- interstitial Hf in amorphous Ta40W35Si25, largest interstitial voids as initial sites, relaxed, arithmetic mean over sites: r2SCAN (remark: this method missed its lab check; a learned potential made the glass; some hops don't start from their lowest state; single hops understate the barrier to diffusion) migration barrier of the lowest-energy single hop, relative to its starting site 1.64 eV, E_sol at the saddle point of the easiest hop, referenced to bulk Hf 3.27 eV
- interstitial Bi in amorphous Ta75Si25, largest interstitial voids as initial sites, relaxed, arithmetic mean over sites: RPBE on r²SCAN geometries (remark: the same calculation in r2SCAN missed its lab check; a learned potential made the glass; some hops end in hardly any well; single hops understate the barrier to diffusion) migration barrier of the lowest-energy single hop, relative to its starting site 2.00 eV, E_sol at the saddle point of the easiest hop, referenced to bulk Bi 4.92 eV
- interstitial Ga in amorphous Hf41Si11N48, largest interstitial voids as initial sites, relaxed, arithmetic mean over sites: RPBE on r²SCAN geometries (remark: the same calculation in r2SCAN missed its lab check; a learned potential made the glass; single hops understate the barrier to diffusion) migration barrier of the lowest-energy single hop, relative to its starting site 0.92 eV, E_sol at the saddle point of the easiest hop, referenced to bulk Ga 2.02 eV
- interstitial Hf in amorphous Ta4N, largest interstitial voids as initial sites, relaxed, arithmetic mean over sites: r2SCAN (remark: this method missed its lab check; a learned potential made the glass; single hops understate the barrier to diffusion) migration barrier of the lowest-energy single hop, relative to its starting site 2.64 eV, E_sol at the saddle point of the easiest hop, referenced to bulk Hf 2.67 eV
- interstitial Re in amorphous NbN, largest interstitial voids as initial sites, relaxed, arithmetic mean over sites: r2SCAN (remark: this method missed its lab check; a learned potential made the glass; other atoms move most in some hops; the glass settled further at some sites; some hops end in hardly any well; single hops understate the barrier to diffusion) migration barrier of the lowest-energy single hop, relative to its starting site 1.97 eV, E_sol at the saddle point of the easiest hop, referenced to bulk Re 3.40 eV
- interstitial Li in amorphous Ru50Ti50, largest interstitial voids as initial sites, relaxed, arithmetic mean over sites: r2SCAN (remark: this method missed its lab check; a learned potential made the glass; some hops don't start from their lowest state; single hops understate the barrier to diffusion) migration barrier of the lowest-energy single hop, relative to its starting site 0.74 eV
- an extra Sb atom in amorphous Ir45Ta55, relaxed from the largest voids, mean over sites: RPBE on r²SCAN geometries (remark: the same calculation in r2SCAN missed its lab check; a learned potential made the glass; single hops understate the barrier to diffusion) migration barrier of the lowest-energy single hop, relative to its starting site 1.52 eV
- an extra Bi atom in amorphous Ta2N, relaxed from the largest voids, mean over sites: PBEsol on r²SCAN geometries (remark: the same calculation in r2SCAN missed its lab check; a learned potential made the glass; single hops understate the barrier to diffusion) migration barrier of the lowest-energy single hop, relative to its starting site 2.74 eV
- interstitial Na in amorphous Ir45Ta55, largest interstitial voids as initial sites, relaxed, arithmetic mean over sites: r2SCAN (remark: this method missed its lab check; a learned potential made the glass; single hops understate the barrier to diffusion) migration barrier of the lowest-energy single hop, relative to its starting site 1.55 eV
- interstitial Si in amorphous TaB2, largest interstitial voids as initial sites, relaxed, arithmetic mean over sites: PBEsol on r²SCAN geometries (remark: the same calculation in r2SCAN missed its lab check; a learned potential made the glass; a lower path may be missing; single hops understate the barrier to diffusion) migration barrier of the lowest-energy single hop, relative to its starting site 1.47 eV, E_sol at the saddle point of the easiest hop, referenced to bulk Si 2.13 eV
- an extra In atom in amorphous Ta50C25N25, relaxed from the largest voids, mean over sites: RPBE on r²SCAN geometries (remark: the same calculation in r2SCAN missed its lab check; a learned potential made the glass; some hops don't start from their lowest state; single hops understate the barrier to diffusion) migration barrier of the lowest-energy single hop, relative to its starting site 2.20 eV, E_sol at the saddle point of the easiest hop, referenced to bulk In 4.76 eV
- interstitial Zn in amorphous Ta4N, largest interstitial voids as initial sites, relaxed, arithmetic mean over sites: r2SCAN (remark: this method missed its lab check; a learned potential made the glass; single hops understate the barrier to diffusion) migration barrier of the lowest-energy single hop, relative to its starting site 2.44 eV, E_sol at the saddle point of the easiest hop, referenced to bulk Zn 2.25 eV